SrCa2SnBr8 in P2/m by r2SCAN+rVV10 -> electrons per atom (filled shells, Sn 5s) 2.0, band centre from the valence band top (filled shells, Sn 5s) -4.85 eV, electrons per atom (filled shells, Sn 5p) 1.4, electrons per atom (filled shells, Br 4p) 5.7, band centre from the valence band top (filled shells, Br 4p) -2.19 eV